Simulation summary

Q: What does r2SCAN+rVV10//rev-vdW-DF2 give for the reaction Ru(C2H5)Cp(CO)2* → RuCp(CO)2* + C2H5* on Ru(10-15) precovered with 1.8 (Cp) per nm² (1.69 nm² cell) (remark: the same calculation in rev-vdW-DF2 missed its lab check on clean surfaces' barriers; the barrier may be far too high, as the path may not begin at the reactant's lowest pose)?
A: The activation energy (E<sub>a</sub>) relative to the adsorbed reactant state is 1.05 eV and the apparent activation barrier, referenced to the gas-phase reactant is -2.50 eV.

Q: What does r2SCAN+rVV10 give for 4H-SiC(000-1) with one H on each top C atom, after adsorbing 2.0 HF per nm² (lateral cell area of 0.98 nm²) (remark: a rebuilt layer, which a real surface needn't reach; on the hexagonally stacked one of this polytype's two terraces)?
A: The broken back-bond count per simulation cell is 2.

Q: What does PBEsol on rescaled r2SCAN geometries give for cleavage on the (310) plane of Si (elemental silicon) in #227 (cut within an atomic layer, leaving some of its atoms on each side) (remark: not checked against measurements; may be of another magnetic state; this cut was chosen for its relaxed work, and a flat one may break fewer bonds)?
A: The unrelaxed work of separation (both surfaces combined) is 4.49 J/m^2 and the σ<sub>max</sub> of the rigid traction–separation curve (estimated at the r²SCAN peak position) is 30.7 GPa.

Q: What does r2SCAN+rVV10//rev-vdW-DF2 give for the reaction Si3H8* → SiH3SiH2* + SiH3* on Ru/Si-terminated CsCl-type RuSi(110) precovered with 14.4 Si per nm² (0.97 nm² cell) (remark: not checked against measurements; the surface itself rearranges)?
A: The energy of reaction with all species adsorbed separately is -0.47 eV.

Task: estimate the HSE06 result for C on S's site next to C on S's site in 2H-MoS2 in P63/mmc (2H polytype, at the measured lattice, charge -2, D3h symmetry).
Answer: bond length r(C–C) in the defect center 1.615 Å

Task: estimate the r2SCAN on r2SCAN+rVV10 geometries result for intact adsorbed BuNH2 on amorphous SiO<sub>2</sub> surface with F at an areal density of 4.1 atoms/nm² (adsorption density 0.69 nm⁻²) (remark: one small patch, and a learned potential made the glass; the surface is metastable, as it has a lower form).
Answer: vacuum level (VL) shift due to the adsorbate, referenced to the adsorbate-free surface -0.60 eV

Task: estimate the binary-encounter-Bethe (BEB) theory on G0W0 levels//ωB97X-D3(BJ) result for gaseous Rh(EtCp)(CO) (name: carbonyl(ethylcyclopentadienyl)rhodium) (remark: not checked against measurements; a ground state's spin is unsure).
Answer: total electron-impact ionization cross section at 8 eV 0.345 Å², total electron-impact ionization cross section at 10 eV 1.43 Å², total electron-impact ionization cross section at 12 eV 2.97 Å², total electron-impact ionization cross section at 15 eV 5.88 Å², total electron-impact ionization cross section at 20 eV 11.7 Å² and total electron-impact ionization cross section at 30 eV 20.1 Å²

Task: estimate the PBEsol result for a 4-atom Ir cluster on bare monoclinic WO3(001) (lowest form found, unreacted with the surface) (remark: the same calculation in r2SCAN+rVV10 missed its lab check; an atom lies within the surface).
Answer: E<sub>b</sub>/n relative to isolated adatoms (positive = attractive) 1.07 eV and E_(N−1) + E<sub>1</sub> − E<sub>N</sub> (adsorbed clusters and isolated adatom) 2.37 eV

Task: estimate the BEEF-vdW on rescaled rev-vdW-DF2 geometries result for Rh in place of one Al atom 4.9 Å below the Al/Sc-terminated Al3Sc(111) surface (remark: the same calculation in rev-vdW-DF2 missed its lab check on pure metals).
Answer: substitutional energy of Rh at the Al site (μ_Rh and μ_Al from the pure solids) -0.93 eV

Q: What does CCSD(T)//ωB97X-D3(BJ) give for the gas-phase ion-pair formation e⁻ + CrO2H(OiPr) → CrO2H⁻ + OiPr⁺ (rearranged) + e⁻ (remark: not checked against measurements; some of this molecule's thresholds have a large triples correction)?
A: The 0 K thermochemical limit for the reaction is 6.97 eV.

Task: estimate the r2SCAN ΔSCF result for an In atom (with a share of the trapped electrons; neighbours O at 2.13, 2.19 and 2.25 Å; nearest metal Ga at 2.88 Å; 2.83 Å from the defect) at interstitial H (charge -1; as a hydroxyl; nearest metals Ga at 2.4 Å, Ga at 2.4 Å, In at 2.8 Å, Ga at 2.9 Å and Ga at 3.0 Å) in amorphous 1:2:1 indium-gallium-zinc oxide (remark: not checked against measurements; a learned potential made the glass; it may ionize in a larger cell; metals trap two of the electrons, and in HSE06 such forms are almost never as stable as charge +1; includes a lasting rearrangement of the glass; without the cell's charged background, about 0.2 eV higher per unit of positive charge).
Answer: In 3d core-level binding energy shift relative to the In average in the defect-free film -0.90 eV

Task: estimate the r2SCAN on HSE06 geometries result for the (O<sub>N</sub> + V<sub>N</sub>) complex in α-gallium mononitride (charge +1, spin 1/2, about Cs symmetry, nucleus: Ga with 3 N at 1.94 to 1.97 Å, 3.12 Å from the atom with the most spin, mean of 2 alike).
Answer: ⁶⁹Ga nuclear quadrupole coupling eQV_zz/h 34.2 MHz and spin density integrated over the atom's Voronoi cell 0.147 electrons

Q: What does r2SCAN+rVV10 give for the reaction O-H* + O-ZrCl3* → (O)2ZrCl2* + HCl (later ligand exchange; following O-H* + ZrCl4 → O-ZrCl3* + HCl; the grafted Zr is bonded to one O and two OH of the surface) on hydroxylated α-Al<sub>2</sub>O<sub>3</sub>(0001) surface (15.3 bridging OH nm⁻²) (1.37 nm² slab cell) (remark: other bonds change too; the saddle covers only part of the step)?
A: The zero-point vibrational energy correction to the barrier height is -0.13 eV.

Q: What does RPBE on rescaled rev-vdW-DF2 geometries give for outward diffusion of P at the Si-terminated IrSi(011) surface (axes b < a < c, 1.3 P atoms/nm², from its most stable site 2.15 to 4.3 Å deep to that up to 2.15 Å deep) (remark: not checked against measurements; a whole plane shifted sideways, so it may depend on the slab's size; the saddle leads to a state with a displaced host atom)?
A: The overall classical barrier height (ZPE excluded) is 0.89 eV.

Q: What does PBEsol on HSE06 geometries give for the (O<sub>N</sub> + Ti<sub>Al</sub>) complex in wurtzite aluminium nitride in #186 (charge 0, spin 1, about Cs symmetry, nucleus: Ti with 3 N at 2.06 to 2.14 Å and 1 O at 2.16 Å, part of the defect and with the most spin)?
A: The spin density integrated over the atom's Voronoi cell is 1.489 electrons.

Task: estimate the rev-vdW-DF2 result for the band of the bend of OH bonded to Ga and In (the 3rd highest in wavenumber of 3 such; one mode per cell) at the reacting site after the step O-H* + MoO2Cl2 → O-MoO2Cl* + HCl on a-InGaZnO<sub>4</sub> terminated by OH at an areal density of 6.9 nm⁻² (lateral cell size 1.2 nm²) (remark: not checked against measurements; one small patch, and a learned potential made the glass; the product may have lower forms).
Answer: IR band intensity per simulation cell (electric field along the surface normal) 3.0 km/mol

Task: estimate the transition-state theory on r2SCAN on r2SCAN+rVV10 geometries result for one Ar atom in SnO<sub>2</sub> glass (remark: not checked against measurements; a learned potential made the glass; uncertain by an order of magnitude or more; a real film may be far more permeable; in some cells a lower path may be missing, or what the saddle joins is unconfirmed, or the top is approximate, as no saddle converged).
Answer: common logarithm of the infinite-dilution permeability in mol m⁻¹ s⁻¹ Pa⁻¹ at T = 25 °C (median of 5 supercells) -104.7, common logarithm of the infinite-dilution permeability in mol m⁻¹ s⁻¹ Pa⁻¹ at T = 200 °C (median of 5 supercells) -71.2 and common logarithm of the infinite-dilution permeability in mol m⁻¹ s⁻¹ Pa⁻¹ at T = 400 °C (median of 5 supercells) -54.3

Q: What does rev-vdW-DF2//r2SCAN+rVV10 give for the removal of one surface atom as NO(g) on initially bare cubic TaN(100) with 2.6 N per nm² removed and 2 O put in place of each (lateral cell area of 0.77 nm²) (remark: not checked against measurements; a rebuilt layer, which a real surface needn't reach; an upper bound; r2SCAN+rVV10's magnetism here may be an artefact; the starting surface has a lower form)?
A: The removal energy of the most easily removed site found, with surface species providing any ligands is 7.70 eV.

Task: estimate the LAK on r2SCAN geometries result for an In atom (bonded to 5 O at 2.04 to 2.23 Å) (the higher in coupling of 2 such) in a-InZnO (In:Zn = 5:1) (quenched sample no. 5, free of defects) (remark: such values missed their lab check, which had only other elements; a learned potential made the glass).
Answer: C_Q (e²qQ/h) of ¹¹⁵In 131 MHz

Q: What does r2SCAN+rVV10 give for the band of the symmetric Cu-O stretch of O bonded to three Cu (one mode per cell) at the reacting site after the step MoO2Cl2 → MoOCl2* + O* on Cu(111) with no preadsorbed species (lateral cell size 0.9 nm²) (remark: not checked against measurements; the product may have lower forms)?
A: The IR band intensity per simulation cell (electric field along the surface normal) is 2.5 km/mol.

Q: What does RPBE//rev-vdW-DF2 give for AlH<sub>2</sub>I adsorbed on the Al-terminated NiAl(100) surface (remark: the same calculation in rev-vdW-DF2 missed its lab check on binding energies)?
A: The harmonic Gibbs free energy of adsorption at 10 Pa and 200 °C is -0.76 eV, the harmonic Gibbs free energy of adsorption at 10 Pa and 300 °C is -0.49 eV and the harmonic Gibbs free energy of adsorption at 10 Pa and 400 °C is -0.22 eV.

Task: estimate the harmonic transition-state theory on RPBE//rev-vdW-DF2 result for the elementary step CH<sub>3</sub>CH(CH<sub>3</sub>)OH* ⟶ CH<sub>3</sub>CH(CH<sub>3</sub>)O* + H* on an Ir(111) surface precovered with hexafluoroacetylacetonate at 1.9 nm⁻² (1.61 nm² cell, hfac: hexafluoroacetylacetonate) (remark: may be too fast, as any rise to the separated fragments isn't counted; the reactant is unbound in this method, so this means little).
Answer: log10 k<sub>fwd</sub> (s⁻¹) at 200 °C 9.2, log10 k<sub>fwd</sub> (s⁻¹) at 300 °C 10.0 and log10 k<sub>fwd</sub> (s⁻¹) at 400 °C 10.5

Task: estimate the HSE06-D3(BJ) on r2SCAN+rVV10 geometries result for a bilayer of PtSSe (S-Pt-Se from the bottom) on SnS2 midway between AbC AbC and AbC BcA stacking (sites lettered from the bottom, anions in capitals, strained to a common lattice) (remark: not checked against measurements; sensitive to the layer spacing, which this method didn't relax).
Answer: total energy relative to the AbC AbC-stacked bilayer 38.79 meV per unit cell

Task: estimate the r2SCAN+rVV10//rev-vdW-DF2 result for the reaction SiF2CH3* → SiFCH3* + F* on Si-terminated Mo5Si3(110) (remark: the same calculation in rev-vdW-DF2 missed its lab check).
Answer: activation energy (E<sub>a</sub>) relative to the adsorbed reactant state 0.55 eV